Computed values

At the r²SCAN with semicore states level, an O atom (bonded to 2 In, 1 Ga and 1 Zn at 1.90 to 2.27 Å) (the lower in coupling of 2 such) in amorphous InGaZnO4 cooled from the melt at 3 K/ps (defect-free, melt-quenched sample 8) (remark: such values missed their lab check; a learned potential made the glass) shows a quadrupole coupling C_Q of ¹⁷O of -3.81 MHz.

According to LAK on r²SCAN geometries, an O atom (of a hydroxyl; neighbours In at 2.22 Å (which has 6 O), In at 2.24 Å (6 O), In at 2.65 Å (6 O); H at 0.974 Å; 0.97 Å from the defect) at interstitial H (charge -1; as a hydroxyl; nearest metals Zn at 2.6 Å, In at 2.7 Å, In at 2.8 Å, Zn at 2.9 Å and In at 3.1 Å) in amorphous InZnO_x (In/Zn = 2/1) (remark: such values missed their lab check; a learned potential made the glass; it may ionize in a larger cell; metals trap two of the electrons, and in HSE06 such forms are almost never as stable as charge +1) has a quadrupole coupling C_Q of ¹⁷O of -6.02 MHz and a field-gradient asymmetry η of 0.09.

According to LAK on r²SCAN geometries, an O atom (bonded to 4 In at 2.08 to 2.32 Å) in am-In2O3 (defect-free, melt-quenched sample 4) (remark: such values missed their lab check; a learned potential made the glass) has a quadrupole coupling C_Q of ¹⁷O of -2.03 MHz.

At the LAK on r²SCAN geometries level, an O atom (bonded to 2 In and 1 Ga; 2.87 Å from the defect) at an O vacancy (charge +2; the missing O was bonded to 2 In and 2 Zn; nearest metals In at 2.2 Å, Zn at 2.3 Å, Zn at 2.4 Å, In at 2.5 Å and In at 3.4 Å) in amorphous In-Ga-Zn oxide (In:Ga:Zn = 4:2:3) (remark: such values missed their lab check; a learned potential made the glass) shows a quadrupole coupling C_Q of ¹⁷O of 5.13 MHz.

According to LAK on r²SCAN geometries, an O atom (bonded to 1 In, 2 Ga and 1 Zn; 3.51 Å from the defect) at interstitial H (charge +1; as a hydroxyl; nearest metals In at 2.6 Å, In at 2.7 Å, In at 2.7 Å, Zn at 2.8 Å and Ga at 3.2 Å) in amorphous In-Ga-Zn oxide (In:Ga:Zn = 2:1:1) (remark: such values missed their lab check; a learned potential made the glass; the sign means little, as η is near 1) has a quadrupole coupling C_Q of ¹⁷O of 2.36 MHz.

At the r²SCAN with semicore states level, an O atom (bonded to 4 Zn at 1.93 to 2.00 Å) in a-In–Ga–Zn–O with cation ratio In:Ga:Zn = 1:3:2 (defect-free, melt-quenched sample 7) (remark: such values missed their lab check; a learned potential made the glass) shows a quadrupole coupling C_Q of ¹⁷O of -1.81 MHz.

According to r²SCAN, an O atom (bonded to 2 In and 1 Ga at 1.83 to 2.13 Å) (the higher in coupling of 2 such) in amorphous In-Ga-Zn oxide (In:Ga:Zn = 10:1:1) (defect-free, quenched sample 1) (remark: such values missed their lab check; a learned potential made the glass) has a quadrupole coupling C_Q of ¹⁷O of 4.66 MHz and a field-gradient asymmetry η of 0.47.

At the HSE06 on r²SCAN geometries level, an O atom (neighbours Ga at 1.85 Å (which has 4 O), In at 2.15 Å (6 O), In at 2.18 Å (6 O); 3.21 Å from the defect) at an O vacancy (charge 0; the missing O was bonded to 2 In and 1 Ga; nearest metals Ga at 1.6 Å, In at 1.9 Å, In at 2.6 Å, In at 3.5 Å and In at 3.7 Å) in a-In–Ga–Zn–O with cation ratio In:Ga:Zn = 3:1:1 (remark: such values missed their lab check; a learned potential made the glass; it may ionize in a larger cell) shows a quadrupole coupling C_Q of ¹⁷O of 3.27 MHz and a field-gradient asymmetry η of 0.84.